With PBE, we obtain for a (11-20) slab of RuPdSi4 [#166] (6.1-Å-thick slab) a ⟨dNN⟩ of 2.426 angstrom, a slab thickness between the outermost nuclei of 4.136 angstrom and a shortest nearest-neighbor distance of 2.382 angstrom.

Calculations on a (001) slab of PdPtTe2 [#12] (13.6-Å-thick slab) with PBE yield a ⟨dNN⟩ of 2.593 angstrom, a slab thickness between the outermost nuclei of 14.15 angstrom and a shortest nearest-neighbor distance of 2.564 angstrom.

Calculations on a (100) slab of TiCuAl4 [#129] (8.1-Å-thick slab) with PBE yield a ⟨dNN⟩ of 2.527 angstrom, a slab thickness between the outermost nuclei of 6.454 angstrom and a shortest nearest-neighbor distance of 2.445 angstrom.

With r²SCAN, we obtain for the (110) surface of tetragonal CrB [I41/amd] (6.1 Å film) a ⟨dNN⟩ of 1.905 angstrom, a slab thickness between the outermost nuclei of 5.113 angstrom and a shortest nearest-neighbor distance of 1.717 angstrom.

With PBEsol, we obtain for a (100) slab of Hf3Ge2 [#127] (3.5-Å-thick slab) a ⟨dNN⟩ of 2.734 angstrom, a slab thickness between the outermost nuclei of 2.058 angstrom and a shortest nearest-neighbor distance of 2.618 angstrom.

With PBEsol, we obtain for a (11-20) slab of Ga2AlPSb2 [#156] (6.3-Å-thick slab) a ⟨dNN⟩ of 2.504 angstrom, a slab thickness between the outermost nuclei of 4.971 angstrom and a shortest nearest-neighbor distance of 2.329 angstrom.

Calculations on a (11-20) slab of CrMnTe2 [#164] (8.4-Å-thick slab) with PBE yield a ⟨dNN⟩ of 2.740 angstrom, a slab thickness between the outermost nuclei of 6.591 angstrom and a shortest nearest-neighbor distance of 2.712 angstrom.

Calculations on a (100) slab of CoNiSi4 [#129] (7.5-Å-thick slab) with PBEsol yield a ⟨dNN⟩ of 2.294 angstrom, a slab thickness between the outermost nuclei of 5.789 angstrom and a shortest nearest-neighbor distance of 2.250 angstrom.

With PBE, we obtain for a (010) slab of CoNiSi2 [#26] (11.7-Å-thick slab) a ⟨dNN⟩ of 2.257 angstrom, a slab thickness between the outermost nuclei of 10.67 angstrom and a shortest nearest-neighbor distance of 2.212 angstrom.

Calculations on a (11-20) slab of ilmenite sodium antimonate [#148] (5.3-Å-thick slab) with r²SCAN yield a ⟨dNN⟩ of 1.987 angstrom, a slab thickness between the outermost nuclei of 5.075 angstrom and a shortest nearest-neighbor distance of 1.855 angstrom.

Calculations on a (001) slab of indium [#225] (7.2-Å-thick slab) with PBE (remark: doubtful) yield a ⟨dNN⟩ of 3.347 angstrom.

With PBEsol, we obtain for a (100) slab of Al2GaPAs2 [#44] (5.9-Å-thick slab) a ⟨dNN⟩ of 2.399 angstrom, a slab thickness between the outermost nuclei of 4.475 angstrom and a shortest nearest-neighbor distance of 2.346 angstrom.

Calculations on a (001) slab of clausthalite (lead selenide) (9.2-Å-thick slab) with PBEsol yield a ⟨dNN⟩ of 2.957 angstrom, a slab thickness between the outermost nuclei of 5.981 angstrom and a shortest nearest-neighbor distance of 2.924 angstrom.

Calculations on a freestanding sheet of In2GaS3 with PBE yield a ⟨dNN⟩ of 2.469 angstrom, a thickness between the outermost atoms of 5.186 angstrom, a unit-cell parameter a of 3.812 angstrom, a lattice parameter b of 19.84 angstrom and an average distance between S and its 3 nearest neighbours of 2.491 angstrom.

Calculations on a (100) slab of beta-gallium oxide [#12] (11.8-Å-thick slab) with LDA yield a ⟨dNN⟩ of 1.851 angstrom, a slab thickness between the outermost nuclei of 9.951 angstrom and a shortest nearest-neighbor distance of 1.816 angstrom.

With PBEsol, we obtain for a (100) slab of AgCuPdSn [#31] (6.8-Å-thick slab) a ⟨dNN⟩ of 2.725 angstrom, a slab thickness between the outermost nuclei of 4.792 angstrom and a shortest nearest-neighbor distance of 2.675 angstrom.

Calculations on a (110) slab of Ti3NbN4 [#123] (10.8-Å-thick slab) with PBE yield a ⟨dNN⟩ of 2.081 angstrom, a slab thickness between the outermost nuclei of 9.009 angstrom and a shortest nearest-neighbor distance of 2.005 angstrom.

Calculations on a (111)-oriented slab of LiZn (t ≈ 14 Å, outermost Zn atoms replaced with Cd) with PBEsol yield a ⟨dNN⟩ of 2.606 angstrom, a thickness between the outermost atoms of 13.43 angstrom and a shortest interatomic distance between a substituted site and the remainder of the film of 2.688 angstrom.

With r²SCAN, we obtain for a freestanding sheet of Ge3Bi3SbAs2Se12 a ⟨dNN⟩ of 2.677 angstrom, a thickness between the outermost atoms of 10.71 angstrom, a unit-cell parameter a of 6.886 angstrom, an average distance between Sb and its 6 nearest neighbours of 2.938 angstrom and an average distance between As and its 6 nearest neighbours of 2.795 angstrom.

Calculations on a (100) slab of ordered CrP0.5As0.5 [#31] (7.8-Å-thick slab) with PBEsol (remark: doubtful) yield a ⟨dNN⟩ of 2.280 angstrom, a slab thickness between the outermost nuclei of 6.479 angstrom and a shortest nearest-neighbor distance of 2.188 angstrom.

With LDA, we obtain for a (100) slab of aluminum niobate [#65] (9.5-Å-thick slab) (remark: doubtful) a ⟨dNN⟩ of 1.856 angstrom.

With PBE, we obtain for a (010) slab of ordered Sb2Se0.5Te2.5 [#8] (4.2-Å-thick slab) a ⟨dNN⟩ of 2.742 angstrom, a slab thickness between the outermost nuclei of 4.895 angstrom and a shortest nearest-neighbor distance of 2.583 angstrom.

With PBEsol, we obtain for a (11-20) slab of Ca2SbCl [#156] (4.6-Å-thick slab) a ⟨dNN⟩ of 2.783 angstrom, a slab thickness between the outermost nuclei of 2.620 angstrom and a shortest nearest-neighbor distance of 2.692 angstrom.

Calculations on a (110) slab of ordered Hf0.5Ti0.5Si2 [#22] (6.3-Å-thick slab) with PBEsol yield a ⟨dNN⟩ of 2.482 angstrom, a slab thickness between the outermost nuclei of 5.608 angstrom and a shortest nearest-neighbor distance of 2.415 angstrom.

Calculations on a freestanding sheet of MoSSe [#186] (2 monolayers) with PBE+D3(BJ) yield a ⟨dNN⟩ of 2.446 angstrom, a thickness between the outermost atoms of 9.462 angstrom and an average spacing between adjacent layers of 6.217 angstrom.

Calculations on a freestanding sheet of ordered In0.5Ga0.5Se0.5Te0.5 [#160] (3 monolayers) with PBE+D3(BJ) yield a ⟨dNN⟩ of 2.647 angstrom, a thickness between the outermost atoms of 21.72 angstrom and an average spacing between adjacent layers of 8.264 angstrom.

With LDA, we obtain for a (11-20) slab of delafossite PdCoO2 (8.4-Å-thick slab) a ⟨dNN⟩ of 1.868 angstrom, a slab thickness between the outermost nuclei of 6.920 angstrom and a shortest nearest-neighbor distance of 1.807 angstrom.

With PBE, we obtain for a (110) slab of MnCoPd2 [#47] (6.7-Å-thick slab) a ⟨dNN⟩ of 2.610 angstrom, a slab thickness between the outermost nuclei of 4.641 angstrom and a shortest nearest-neighbor distance of 2.567 angstrom.

Calculations on a (0001) slab of quartz-type germanium dioxide (9.5-Å-thick slab) with PBEsol yield a ⟨dNN⟩ of 1.763 angstrom, a slab thickness between the outermost nuclei of 7.358 angstrom and a shortest nearest-neighbor distance of 1.743 angstrom.

With PBE, we obtain for a (010) slab of MnFeCo2 [#71] (4.1-Å-thick slab) a ⟨dNN⟩ of 2.389 angstrom, a slab thickness between the outermost nuclei of 2.407 angstrom and a shortest nearest-neighbor distance of 2.308 angstrom.

With PBEsol, we obtain for a (10-10) slab of ordered Mg0.5Zn0.5O [#166] (3.5-Å-thick slab) a ⟨dNN⟩ of 1.977 angstrom, a slab thickness between the outermost nuclei of 2.307 angstrom and a shortest nearest-neighbor distance of 1.961 angstrom.

With PBEsol, we obtain for a (010) slab of HfTi2NbN4 [#12] (4.6-Å-thick slab) a ⟨dNN⟩ of 2.076 angstrom, a slab thickness between the outermost nuclei of 2.997 angstrom and a shortest nearest-neighbor distance of 1.994 angstrom.